Simulation summary

harmonic transition-state theory on optB88-vdW//rev-vdW-DF2 gives F atom transfer from adsorbed AlH2F to the Al-terminated Al3Ti(110) surface, leaving AlH2* (remark: the same calculation in rev-vdW-DF2 missed its lab check on barriers) a base-10 logarithm of the forward reaction rate constant in s⁻¹ at 200 °C of 7.1, a base-10 logarithm of the forward reaction rate constant in s⁻¹ at 300 °C of 8.2, a base-10 logarithm of the forward reaction rate constant in s⁻¹ at 400 °C of 8.9, a log10 of the site-normalized backward rate constant in s⁻¹ at unit coverages, 300 °C of 11.5 and a reactive sticking coefficient at 300 °C (log10) of 0.0.